First-principles data

Fe2PtAu3Ir2 (space group Pmmm, orthorhombic), +1.6% biaxial strain in the (010) plane, other dimensions held by r²SCAN -> computed E_gap 0.00 eV
TiW2CrN2 (space group P4mm, tetragonal) by OFR2 -> mean atomic volume 11.0 Å³/atom
Be2ZnS2Se (space group Cmc21, orthorhombic) by HSE06 -> computed E_gap 4.13 eV
Zn2GaMg (space group Pmma, orthorhombic) by PBEsol -> density of states N(E) averaged over approximately EF ± 0.2 eV 0.310 states/eV per atom
TiS2, sheet by r2SCAN+SOC -> electron affinity χ 5.75 eV
GeSb4S7 (space group P-3m1, trigonal), -0.75% biaxial strain in the (0001) plane by r2SCAN0 -> computed E_gap 1.50 eV
Sr3Ir (space group P6322, hexagonal) by HSE06 -> bulk modulus B 22 GPa
face-centered cubic Ar, at 3 GPa by rVV10 -> mean atomic volume 26.6 Å³/atom
YSe (space group F-43m) by SCAN -> formation energy -1.57 eV per atom
V2ReS4Se2 (space group P3m1, trigonal) by rVV10 -> formation energy -0.67 eV per atom
MgNi2 (space group Pnma, orthorhombic) by MACE-MPA-0 (machine-learned potential) -> G_Hill 50.74 GPa, Young's modulus E in the Hill approximation 131.9 GPa, ν_VRH 0.300, speed of sound (longitudinal, polycrystalline) 5.395 km s⁻¹, shear sound speed (polycrystalline) 2.883 km s⁻¹, elastic-constant Debye temperature TD 409.4 K
Ba2Ag4InSi3 (space group P-4m2, tetragonal) by MS-B86bl -> formation energy -0.19 eV per atom
Zr2IrNi3Si4 (space group P-4m2, tetragonal) by LDA -> density of states N(E) averaged over approximately EF ± 0.2 eV 0.405 states/eV per atom
RbMg3CdP3 (space group Pmm2) by LDA -> lowest optical phonon frequency at Γ (imaginary shown as negative) 49.48 cm^-1
chalcopyrite CuAlSe2 (space group I-42d, tetragonal), -1% uniaxial strain along [001] by PBEsol -> electron effective mass 0.11 m₀
MgGeZnSe3 (space group P3m1, trigonal) by r2SCANh -> mean atomic volume 20.5 Å³/atom